Q: What does HSE06 hybrid DFT give for rhombohedral In4Se3S (space group No. 160) (-0.8% biaxial strain in the (0001) plane)?
A: The calculated direct gap E_g,dir is 0.915 eV.

Q: What does SevenNet-0 (machine-learned potential) give for tetragonal ZnHgS2 (space group No. 115)?
A: The c44 is 28.52 GPa, the Poisson's ratio (Voigt–Reuss–Hill average) is 0.343, the longitudinal wave velocity of the polycrystalline aggregate is 3.746 km s⁻¹, the transverse acoustic velocity v_T in polycrystalline form is 1.830 km s⁻¹ and the elastic Debye temperature θ_D is 213.7 K.

Task: estimate the Stillinger-Weber (force field) result for a sheet of Mo2S3Se (+2% biaxial strain in its plane).
Answer: strain energy E_s 8.895 meV per atom and avg. in-plane σ_2D (tension > 0) 2.334 N/m

Q: What does GFN1-xTB (tight binding) give for orthorhombic Ga3PAs2 (space group No. 44)?
A: The arithmetic mean of the Voigt and Reuss shear moduli is 32.22 GPa, the Young's modulus (Voigt–Reuss–Hill average) is 82.06 GPa, the Poisson's ratio (Voigt–Reuss–Hill average) is 0.273, the empirically estimated Vickers hardness is 4.866 GPa, the longitudinal wave velocity of the polycrystalline aggregate is 4.737 km s⁻¹ and the transverse acoustic velocity v_T in polycrystalline form is 2.646 km s⁻¹.

Task: estimate the DFT (PBEsol) result for Hf2Zr5CN6 (space group Cm) (-2.4% biaxial strain in the (001) plane).
Answer: lattice constant a 13.71 Å, cell parameter along the b axis 3.140 Å, c 8.002 Å, ρ_calc 9.416 g cm⁻³, nearest-neighbor distance averaged over all atoms 2.219 Å and shortest Zr–neighbor distance in the first coordination shell 2.222 Å

Task: estimate the rSCAN result for 4H-Ge (at 8 GPa).
Answer: calculated bandgap 0.55 eV

Q: What does PET-OMat-S (machine-learned potential) give for orthorhombic CoZnSiO4 (space group No. 74) (-1% biaxial strain in the (100) plane)?
A: The average volume per atom is 10.0 Å3/atom.

Q: What does DFT (PBEsol) give for tetragonal Pb2SnHgTe4 (space group No. 139)?
A: The total energy with respect to the P4mm-ordered phase is 2.670 meV per atom.

Q: What does DFT (PBE) give for cubic Sr2ZrTiO6 (space group No. 225) (-3% uniaxial strain along [001])?
A: The strain energy E_s is 11.72 meV per atom and the uniaxial stress (tension positive) is -9.658 GPa.

Task: estimate the DFT-LDA result for trigonal Cd2STe (space group No. 156) (+3% biaxial strain in the (0001) plane, other dimensions held).
Answer: strain energy E_s 17.52 meV per atom and average in-plane normal stress (+ tensile, − compressive) 3.041 GPa

Task: estimate the DFT (PBE) result for wurtzite SiGe (-2.4% uniaxial strain along [0001]).
Answer: average transverse strain 0.329 %

Q: What does DFT (PBEsol) give for rock salt LaS?
A: The DOS within ~0.2 eV of E_F is 0.585 states/eV per atom and the average electron speed at the Fermi level is 6.803 10⁵ m/s.

Q: What does rigid-ion Morse (force field) give for rhombohedral Mg3ZnO4 (space group No. 166) (-0.75% biaxial strain in the (10-10) plane)?
A: The strain energy E_s is 1.181 meV per atom and the average in-plane normal stress (+ tensile, − compressive) is -2.726 GPa.

Q: What does PET-MAD-S 1.6 (machine-learned potential) give for orthorhombic GeSi3C3Sn (space group No. 25) (-1.5% uniaxial strain along [100])?
A: The average volume per atom is 13.4 Å3/atom.

Q: What does rev-vdW-DF2 give for Zr2PtS2Se4 (space group P3m1)?
A: The ρ_calc is 6.131 g cm⁻³, the nearest-neighbor distance averaged over all atoms is 2.587 Å, the lattice constant a is 3.703 Å, the c is 17.27 Å and the mean Zr-site bond distance (CN = 6) is 2.659 Å.

Task: estimate the MACE-MPA-0 (machine-learned potential) result for Ca2RuSnO6 (space group P4/mmm).
Answer: lowest zone-center optical phonon frequency (negative if imaginary) -148.7 cm-1